[PET-OMAD-S (machine-learned potential)] Hf2ZrCN2 (P3m1): min. optical phonon freq. at Γ (imag. as negative) = 101.8 1/cm
[PBE] tetragonal CsNaPb₂Cl₆ (P4/mmm, No. 123) (remark: doubtful): min. optical phonon freq. at Γ (imag. as negative) = -326.0 1/cm
[PBEsol] CuGaO2 (Pna21), -1.5% biaxial strain in the (100) plane, other dimensions held: min. optical phonon freq. at Γ (imag. as negative) = 39.88 1/cm
[PBE] cubic AuCu₂ (Fd3̄m, No. 227): min. optical phonon freq. at Γ (imag. as negative) = 69.90 1/cm
[PBEsol] wurtzite CdS, under biaxial strain of -2.4% in the (112̄0) plane: min. optical phonon freq. at Γ (imag. as negative) = 37.80 1/cm
[rev-vdW-DF2] Mg3GeO4 (Cm): min. optical phonon freq. at Γ (imag. as negative) = -149.0 1/cm
[PET-OMat-S (machine-learned potential)] monoclinic Ta₅VC₂N₄ (Cm, No. 8): min. optical phonon freq. at Γ (imag. as negative) = 130.3 1/cm
[PBE] cubic WO₃: min. optical phonon freq. at Γ (imag. as negative) = -289.6 1/cm
[PBE+U+D3] AgCu3OS (R3m): min. optical phonon freq. at Γ (imag. as negative) = 52.12 1/cm
[EAM (force field)] orthorhombic Fe₃CoPt₄Ni₄ (Pmm2, No. 25): min. optical phonon freq. at Γ (imag. as negative) = 65.50 1/cm
[SevenNet-0 (machine-learned potential)] cubic ScGaO₃ (Pm3̄m, No. 221): min. optical phonon freq. at Γ (imag. as negative) = -215.3 1/cm
[PET-OMat-S (machine-learned potential)] elpasolite Cs₂LiLaCl₆ (Fm3̄m, No. 225), at 3 GPa: min. optical phonon freq. at Γ (imag. as negative) = 18.44 1/cm
[GFN1-xTB (tight binding)] GeSi3 (P2/m), +1% uniaxial strain along [100]: min. optical phonon freq. at Γ (imag. as negative) = 68.65 1/cm
[PBE] rhombohedral Sr₂NI (R3̄m, No. 166): min. optical phonon freq. at Γ (imag. as negative) = 60.30 1/cm, average high-frequency dielectric constant = 5.536, polarization-averaged long-wavelength refractive index = 2.353
[MACE-MPA-0 (machine-learned potential)] Ca2YInSe5 (Cmc21): min. optical phonon freq. at Γ (imag. as negative) = 33.64 1/cm
[PBE] L10 NiZn (P4/mmm, No. 123), under biaxial strain of +3% in the (001) plane: min. optical phonon freq. at Γ (imag. as negative) = 215.8 1/cm
[LDA] MgPbSe2 (R-3m): min. optical phonon freq. at Γ (imag. as negative) = 73.76 1/cm
[PBEsol] tetragonal SiHfO₄ (P4/nbm, No. 125): min. optical phonon freq. at Γ (imag. as negative) = 127.8 1/cm, average high-frequency dielectric constant = 4.457, polarization-averaged long-wavelength refractive index = 2.111, birefringence (ne − no) = -0.061; vs measured: SiHfO4 (phase not stated): electronic permittivity 3.8
[LDA] orthorhombic Al₃PAsSb (Imm2, No. 44): min. optical phonon freq. at Γ (imag. as negative) = 69.73 1/cm
[SevenNet-l3i5 (machine-learned potential)] trigonal Ag₂GaAlO₄ (P3̄m1, No. 164): min. optical phonon freq. at Γ (imag. as negative) = 41.17 1/cm
[Stillinger-Weber (force field)] trigonal Hg₄SSe₂Te (P3m1, No. 156): min. optical phonon freq. at Γ (imag. as negative) = 29.35 1/cm
[PBEsol] monoclinic Mg₂ZnO₃ (C2/m, No. 12), under biaxial strain of -1% in the (001) plane: min. optical phonon freq. at Γ (imag. as negative) = 140.3 1/cm, average high-frequency dielectric constant = 3.757, polarization-averaged long-wavelength refractive index = 1.938
[MACE-MPA-0 (machine-learned potential)] Fe3Ir2Co3Ga2 (P4mm): min. optical phonon freq. at Γ (imag. as negative) = 67.66 1/cm
[rigid-ion Morse (force field)] cubic Cu₂O (Pn3̄m, No. 224), [001], [110] shear strain component = +3%: min. optical phonon freq. at Γ (imag. as negative) = -37.75 1/cm
[PET-MAD-S 1.6+D3(BJ) (machine-learned potential)] orthorhombic InB₃N₄ (Imm2, No. 44): min. optical phonon freq. at Γ (imag. as negative) = -319.2 1/cm
[MACE-MPA-0 (machine-learned potential)] Zn3Sb2P4 (P-43m): min. optical phonon freq. at Γ (imag. as negative) = 54.57 1/cm
[MACE-MPA-0 (machine-learned potential)] rhombohedral Cr₂Te₃ (R3̄, No. 148): min. optical phonon freq. at Γ (imag. as negative) = 77.22 1/cm
[LDA] orthorhombic CuGaCd (Pmmm, No. 47): min. optical phonon freq. at Γ (imag. as negative) = 52.62 1/cm
[GFN1-xTB (tight binding)] graphite (C) (P6₃/mmc, No. 194) (remark: doubtful: differences from other cells or methods may come from unequal k-meshes, smearings or other settings): min. optical phonon freq. at Γ (imag. as negative) = -28.00 1/cm
[PBEsol] rock-salt CsI, under biaxial strain of +1.5% in the (001) plane: min. optical phonon freq. at Γ (imag. as negative) = 54.24 1/cm
[PET-OMat-S (machine-learned potential)] orthorhombic FeCoB₂ (Pmn2₁, No. 31): min. optical phonon freq. at Γ (imag. as negative) = 188.8 1/cm
[PET-OMat-S (machine-learned potential)] rhombohedral SnZnSe₂ (R3̄m, No. 166): min. optical phonon freq. at Γ (imag. as negative) = -51.04 1/cm